First-principles data

* Ag4CuIn (P3m1), (11-20) surface, 4.4 Å film: HSE (remark: doubtful: it includes the strain energy of another functional's geometry) E$_{surf}$ 0.79 J/m^2
* Ca$_4$AuZn (P4/mmm): GGA-PBEsol (remark: without LO-TO splitting) highest-frequency Γ mode without LO–TO splitting 187 1/cm
* Ba$_2$YAg$_3$Bi$_4$ (P-4m2): rev-vdW-DF2 DOS within ~0.4 eV of E$_F$ 0.424 states/eV per atom
* LaPdAuIn (R3m): r²SCAN ΔE$_f$ -0.79 eV per atom
* CaTi2O4 (Cmcm), Ta substituting for Ti, 1 in 12: vdW-DF3-opt1 DOS within ~0.4 eV of E$_F$ 0.428 states/eV per atom
* LaGa$_2$ (Cmmm), point defect Y$_{La}$, under -2.4% of biaxial strain in the (11-20) plane, 12.5% Y: optB88-vdW DOS within ~0.4 eV of E$_F$ 0.539 states/eV per atom
* Hf$_4$NiSi (P4/mcc), (101) slab, 6.0 Å film: r²SCAN vacuum work function 3.65 eV
* CdAt$_2$ (C2/m), point defect In$_{Cd}$, 1 in 12: rVV10 cell length a 7.671 angstrom, b-axis lattice constant 4.427 angstrom, c-axis lattice parameter 7.468 angstrom, average bond length at the dopant site (6 nearest neighbors) 3.216 angstrom, relative change in mean atomic volume -0.112 %